First-principles data

Q: What does r2SCAN give for an In atom (with a share of the trapped electrons; neighbours O at 2.07, 2.13 and 2.18 Å; nearest metal Zn at 2.80 Å; 1.58 Å from the defect) at an O vacancy (charge 0; the missing O was bonded to 1 In, 2 Ga and 1 Zn; nearest metals In at 1.6 Å, Ga at 2.0 Å, Zn at 2.1 Å, Ga at 2.2 Å and Zn at 3.6 Å) in amorphous In-Ga-Zn oxide (In:Ga:Zn = 1:3:2) (remark: a learned potential made the glass)?
A: The increase in s-electron count within the atomic sphere relative to the same atom without the defect is 0.15.

Q: What does transition-state theory with Eckart tunneling on r2SCAN-D4//ωB97X-D3(BJ) give for the gas-phase reaction (C5H5)Ta(CO)4 + HCl → TaCl(CO)4 + C5H6 (remark: the same calculation in ωB97M-V missed its lab check on rates)?
A: The log10 of the high-pressure-limit rate constant (cm³ molecule⁻¹ s⁻¹) at 100 °C is -33.3, the log10 of the high-pressure-limit rate constant (cm³ molecule⁻¹ s⁻¹) at 200 °C is -29.1, the log10 of the high-pressure-limit rate constant (cm³ molecule⁻¹ s⁻¹) at 300 °C is -26.4 and the log10 of the high-pressure-limit rate constant (cm³ molecule⁻¹ s⁻¹) at 400 °C is -24.4.

Task: estimate the PBEsol on r2SCAN geometries result for Na-for-Zr substitution in amorphous Ru50Zr50 (site-averaged) (remark: not checked against measurements; a learned potential made the glass; only 1 site gave a value; sites were chosen for an easy hop of the host's atom).
Answer: vacancy binding energy, Eb, with a neighbouring Zr vacancy (positive if attractive) 0.31 eV

Task: estimate the HSE06 result for vanadium (V, which isn't a vacancy) on Zr's site in monoclinic ZrO2 (space group P21/c) (charge -2, spin 3/2, about C1 symmetry, nucleus: O with 2 Zr at 2.00 to 2.03 Å and 1 V at 2.09 Å, 2.09 Å from the atom with the most spin).
Answer: integrated p spin density inside the atomic PAW sphere -0.001 electrons

Task: estimate the rev-vdW-DF2 result for Ir(cyclo[CCHCHCHCH])(cod) adsorbed on Ir(100) (cod: 1,5-cyclooctadiene) (remark: an adsorbate's ring lies on the surface, and has nearly left its metal).
Answer: shortest bond between an Ir atom of the adsorbate and an Ir atom of the surface 2.63 Å, shortest interfacial C–Ir bond, adsorbate C to surface Ir 2.05 Å, max. Ir-C bond length (adsorbate) 2.21 Å and max. C-C bond length (adsorbate) 1.54 Å

Q: What does rev-vdW-DF2 give for Si-terminated tetragonal MoSi2(112) with subsurface interstitial O (9.7 O/nm² adlayer (8 per cell), weakest-bound atom placed in its most stable position at most 2.15 Å beneath the surface, all others adsorbed) (remark: this method missed its lab check on pure metals; the layer reconstructs the surface, and other reconstructions may be lower; a whole plane shifted sideways, so it may depend on the slab's size; metastable, as a structure with a displaced host atom lies over 1 eV lower; reference state: metastable, as a structure with another adatom moved lies lower)?
A: The relative energy vs. surface O is 1.00 eV.

Q: What does LAK on r2SCAN geometries give for an O atom (bonded to 2 Ga and 1 Zn; 3.82 Å from the defect) at an O vacancy holding two H (charge 0; as two H on metals; the missing O was bonded to 2 Ga and 1 Zn; nearest metals Ga at 1.7 Å, Ga at 1.9 Å, Zn at 2.0 Å, Zn at 3.0 Å and Ga at 3.1 Å) in non-crystalline Ga-Zn oxide of metal composition Ga:Zn = 2:1 (remark: such values missed their lab check; a learned potential made the glass)?
A: The ¹⁷O NMR quadrupolar coupling parameter C_Q is 5.11 MHz.

Task: estimate the transition-state theory on RPBE//r2SCAN+rVV10 result for the etch step (*Si)(*SiH)2Si• + CF4(g) → (*Si)(*SiH)2SiF + CF3(g) (the dangling bond taking F from CF4) on H-covered Si(110) with one adatom bound to each topmost Si (supercell cross-section 1.25 nm²) (remark: r2SCAN+rVV10 missed its lab check on barriers; semilocal DFT tends to lower or remove radicals' barriers).
Answer: log10 of the elementary-step rate per free surface site in s⁻¹ from the gas at p = 1 Torr and T = 25 °C -18.2, log10 of the elementary-step rate per free surface site in s⁻¹ from the gas at p = 1 Torr and T = 250 °C -8.9 and log10 of the elementary-step rate per free surface site in s⁻¹ from the gas at p = 1 Torr and T = 600 °C -3.7

Task: estimate the PBEsol on rescaled r2SCAN geometries result for a free-standing 0.62 nm diameter [100] nanowire of Al3Hf (space group I4/mmm) (D022 structure, 7 atoms per repeat, as Al5Hf2, 300 K, current along the wire) (remark: not checked against measurements; very sensitive to the Fermi level; run without spin, though it may be magnetic).
Answer: Sharvin conductance 2.80 G₀, ballistic conductance normalised to cross-sectional area 0.717 ×10¹⁵ S/m², ballistic conductance per unit area normalised by its bulk value 1.38 and conductivity ratio σ/σ_bulk assuming equal, constant relaxation times 0.750

Q: What does r2SCAN with semicore states give for an O atom (bonded to 1 In and 2 Ga at 1.83 to 2.12 Å) in amorphous In-Ga oxide (In:Ga = 1:5) (defect-free, quenched sample 4) (remark: such values missed their lab check; a learned potential made the glass)?
A: The ¹⁷O NMR quadrupolar coupling parameter C_Q is 5.24 MHz.

Task: estimate the PBEsol on r2SCAN+rVV10 geometries result for CaTiO3 perovskite, 1 Ca replaced by K and 1 Ti replaced by Ta, 8 formula units (single quasirandom supercell with P1 symmetry at zero stress, pseudocubic axes a, b, c from shortest to longest) (remark: not checked against measurements).
Answer: mean Born dynamical charge of oxygen in the a direction -3.12 e, mean Born charge of oxygen in the b direction -3.05 e and mean Born effective charge Z*cc of O -3.08 e

Task: estimate the r2SCAN + defect scattering theory result for a single additional In atom in cubic cobalt disilicide (CoSi2) (space group Fm-3m) (Si-site kick-out, with the displaced Si kept in the cell) (remark: not checked against measurements; less reliable, as a host atom has left its site).
Answer: dilute-limit defect resistivity per at.% 17.6 μΩ cm per at.%

Task: estimate the PBEsol on HSE06 geometries result for an O vacancy neighboring H in an interstitial position (V_O–H_i) in theta-aluminium oxide (charge 0, spin 1/2, on the O site with 3 Al at a mean 1.79 Å, about Cs symmetry, nucleus: O with 4 Al at 1.80 to 1.99 Å, 1.8 Å from the atom with the most spin, mean of 2 alike) (remark: this charge is never the stable one).
Answer: isotropic ¹⁷O hyperfine constant A_iso -46.5 MHz, axial component of the ¹⁷O hyperfine tensor, (A∥ − A_iso)/2 -5.14 MHz, ¹⁷O quadrupole coupling constant -0.76 MHz and integrated spin magnetization in the atom's Voronoi volume 0.041 electrons

Task: estimate the DLPNO-CCSD(T)/CBS//B3LYP-D4 plus ωB97M-V/SMD solvation result for the aqueous cleavage of the Ti-N bond of TiF3-NH2 (a cluster model of the oxidised surface of a nitride of Ti) by HF (3 further explicit waters, etchant at 1 mol/L, a path on which the metal first binds the new group) (remark: this method missed its lab check; the metal has fewer neighbors than in many solids, so may react far more easily than its film; the metal may hold too few waters; ωB97M-V's barriers on metals are below measured ones).
Answer: ΔG‡ at 25 °C (maximum rise in G from the reactants or any prior minimum) 69.2 kJ mol⁻¹ and log10 of the reaction rate per bond in 1/s from the Eyring equation at 25 °C with 1 M etchant 0.7

Q: What does CCSD(T)//ωB97X-D3(BJ) give for gaseous WCl5(SH) (name: pentachloro(sulfanyl)tungsten) (remark: not checked against measurements)?
A: The vertical ionization energy is 10.04 eV, the AIE is 9.21 eV, the VEA is 3.71 eV, the adiabatic electron affinity Eea is 4.06 eV and the vertical photodetachment energy of the anion is 4.21 eV.

Q: What does HSE06 + transition-state theory with r2SCAN prefactors give for V_O in low-density a-InGaZnO4 (5.24 g/cm³) (model 3 (168 atoms/cell)) (remark: a learned potential made the glass; not checked against measurements; corrected for the glass's own relaxation)?
A: The log10 D (cm²/s) at 100 °C, q = +2 is -22.4, the log10 D (cm²/s) at 200 °C, q = +2 is -17.6, the log10 D (cm²/s) at 300 °C, q = +2 is -14.6 and the log10 D (cm²/s) at 400 °C, q = +2 is -12.5.

Q: What does HSE06 give for K in an interstitial position (K_i) in monoclinic Al7BN8 (space group Cm) (atomically ordered alloy, each species in equilibrium with its pure elemental phase) (remark: a lower state may be missing; not checked against measurements)?
A: The defect formation energy E^f for a mid-gap Fermi level is 5.52 eV, the stable charge state q at midgap EF is 1 e and the formation energy in the +1 charge state with the Fermi level at the valence band maximum is 3.00 eV.

Q: What does HSE06 give for B at the Se position (B_Se) in cubic MgZn3Se4 (space group P-43m) (ordered phase of the alloy)?
A: The ZPL (e⁻ capture at q = 0) is 1.33 eV, the Franck–Condon shift for electron capture at charge 0 is 0.56 eV, the average phonon energy for electron capture in charge state 0 is 32 meV, the lower bound on the Huang–Rhys factor S for electron capture in charge state 0 is 17.6, the classical barrier for nonradiative electron capture in the 0 charge state is 0.26 eV and the emission peak energy for radiative electron capture in charge state 0 is 0.77 eV.

Q: What does PBEsol + Landauer transport give for NiAl (CsCl structure) Σ3 (111)[1-10] STGB containing Ru substituted for Al (3.52 solutes per nm² of boundary) (remark: the same calculation in r2SCAN missed its lab check on pure metals' clean boundaries; may not be converged)?
A: The segregation-induced change in GB specific resistance is 0.212 fΩ m², the resistance-area product is 0.891 fΩ m², the electron reflection coefficient R (mean) is 49.1 % and the G/A (Landauer) is 0.5513 ×10¹⁵ S/m².

Task: estimate the RPBE on r2SCAN+rVV10 geometries result for Pb adatom on a free-standing GaSe monolayer containing a single top-layer Se vacancy (remark: not checked against measurements; from below, a trap on the path costs more to leave; assumes that the spin changes freely).
Answer: permeation barrier through the sheet from the upper side, relative to the adsorption site where the atom lands 2.22 eV and crossing barrier from the lower face to the upper face, with the landed adatom as initial state 1.20 eV

Q: What does PBE0-D3(BJ)//ωB97X-D3(BJ) give for the metathesis reaction WBr5 + GeH4 → WHBr4 + GeH3Br in the gas phase (remark: not checked against measurements; strong spin-orbit coupling is left out)?
A: The ΔH‡(298 K) relative to separated reactants on the doublet surface is 54.2 kJ mol⁻¹.

Task: estimate the harmonic transition-state theory on optB88-vdW//rev-vdW-DF2 result for H2O2* decomposition to 2 OH* on the (111) surface of rhodium already carrying 1.9 cyclopentadienyl (Cp) groups per square nanometer (cell cross-section 1.57 nm^2) (remark: the same calculation in rev-vdW-DF2 missed its lab check on clean surfaces' barriers; any barrier to entering the layer is left out).
Answer: log10(reaction probability per collision from the gas) at 300 °C, site blocking by the layer ignored 0.0

Task: estimate the HSE06 on r2SCAN geometries result for an O atom (bonded to 3 In; 3.71 Å from the defect) at interstitial H (charge -1; as a hydroxyl; nearest metals In at 2.4 Å, In at 2.6 Å, In at 2.6 Å, In at 2.9 Å and In at 2.9 Å) in amorphous In2O3 (remark: such values missed their lab check; a learned potential made the glass; it may ionize in a larger cell; metals trap two of the electrons, and in HSE06 such forms are almost never as stable as charge +1; includes a lasting rearrangement of the glass).
Answer: ¹⁷O NMR quadrupolar coupling parameter C_Q 5.62 MHz

Task: estimate the HSE06 result for a substitutional Pt atom (Pt_C) in cubic diamond (carbon) (charge +1, spin 1/2, about C3v symmetry, nucleus: C with 4 C at 1.49 to 1.56 Å, 4.35 Å from the atom with the most spin, mean of 3 alike).
Answer: principal ¹³C hyperfine coupling constant of smallest magnitude 6.79 MHz, A(¹³C) principal value (second largest in magnitude) 7.13 MHz, largest-magnitude principal value of the ¹³C hyperfine tensor 12.2 MHz and core spin-polarisation contribution to the ¹³C Fermi contact term -1.07 MHz

Q: What does ωB97M-V/SMD//B3LYP-D4 give for the aqueous cleavage of the B-O bond of BF2-OSi(OH)3 (a cluster model of borosilicate glass) by HF2⁻ with NH4⁺ (3 further explicit waters, etchant at 1 mol/L, its parts already together, associative path) (remark: this method missed its lab check)?
A: The free energy of the pre-reaction complex with respect to the isolated reactants at 25 °C is 9.4 kJ mol⁻¹, the Gibbs free energy of the first intermediate (adduct) relative to the separated reactants at 25 °C is -61.7 kJ mol⁻¹, the TS2 free energy referenced to the free reactants (H-transfer step, T = 25 °C) is -1.8 kJ mol⁻¹, the ΔG(separated reactants → adduct Int2) at 25 °C is -26.8 kJ mol⁻¹ and the Gibbs free energy of the product complex relative to the separated reactants at 25 °C is -77.3 kJ mol⁻¹.

Q: What does r2SCAN+rVV10 give for niobium cluster (n = 3) on a bare GaAs(110) substrate (minimum-energy piled-up or vertical arrangement) (remark: the heaped form may be barely stable, or a saddle)?
A: The shortest Nb-Nb distance in the cluster is 2.41 Å, the min. distance to a surface arsenic atom is 2.55 Å, the Bader net charge on the supported cluster (positive = electron-deficient) is 1.75 e, the μ_spin(cluster), Hirshfeld is 0.9 Bohr magnetons and the adhesion energy from a single-point free-cluster reference at the supported geometry (positive if bound) is 7.09 eV.

Q: What does ωB97M-V/SMD//B3LYP-D4 give for the reaction [In(OH)3–NH2]⁻(aq) + HF(aq) (In–N cleavage, cluster model of InN in alkali) (1 M etchant, 3 more waters treated explicitly, bond from the metal to the incoming group forms first) (remark: this method missed its lab check; includes the metal's uptake of water; the metal may hold too few waters)?
A: The Gibbs free energy of the first transition state (In-F bond formation) relative to the separated reactants at 25 °C is -67.2 kJ mol⁻¹ and the Gibbs free energy of the product complex relative to the separated reactants at 25 °C is -73.2 kJ mol⁻¹.

Q: What does harmonic transition-state theory on RPBE//rev-vdW-DF2 give for the reaction TiI4* + Al* → TiI3* + AlI* on Al-terminated Al3Ti(110) precovered with 17.1 Al per nm² (cell cross-section 1.4 nm^2) (remark: an adsorbed state may be short-lived; it may split as it lands; the surface itself rearranges; the layer rearranges into a higher form than its reference, and a lower one may exist; only an estimate, as no saddle converged; may be too fast, as any rise to the separated fragments isn't counted)?
A: The 200 °C forward rate constant per site at unit coverages, log10(k/s⁻¹) is 12.9, the 300 °C forward rate constant per site at unit coverages, log10(k/s⁻¹) is 12.9 and the 400 °C forward rate constant per site at unit coverages, log10(k/s⁻¹) is 12.8.

Task: estimate the ωB97M-V/C-PCM//B3LYP-D4 result for Si-Si bond cleavage by aqueous HF in the Si(OH)3-Si(SiH3)2GeH3 cluster model of SiGe (associative pathway, 3 additional explicit waters, etchant concentration 1 mol/L) (remark: this method missed its lab check; the change with temperature is unreliable).
Answer: log10 of the reaction rate per bond in 1/s from the Eyring equation at 80 °C with 1 M etchant 2.2

Q: What does r2SCAN with semicore states give for an O atom (bonded to 4 In at 2.13 to 2.28 Å) in amorphous In-Ga-Zn-O (In:Ga:Zn = 3:2:1) (sample 3, generated by quenching, no defect introduced) (remark: such values missed their lab check; a learned potential made the glass)?
A: The ¹⁷O NMR quadrupolar coupling parameter C_Q is 1.80 MHz.

Q: What does PBEsol on r2SCAN geometries give for Bi on Cu's site in amorphous Cu50Ta50 (mean over sites) (remark: not checked against measurements; a learned potential made the glass; only 2 sites gave a value)?
A: The substitution energy relative to bulk Bi and bulk Cu is 1.42 eV.

Q: What does ωB97X-D3(BJ) give for the metathesis reaction BBr3 + BCl3 → BBr2Cl + BBrCl2 in the gas phase?
A: The length of the reacting B–Br bond in the first reactant is 1.89 Å, the Mayer bond order of the reacting B-Br bond in the first reactant is 1.38, the B partial charge in the first reactant (Hirshfeld scheme) is 0.09 e, the separation between the B and Cl atoms of the second reactant's reacting bond is 1.74 Å, the Mayer bond order of the second reactant's reacting boron–chlorine bond is 1.33 and the boron partial charge in reactant 2 (Hirshfeld scheme) is 0.16 e.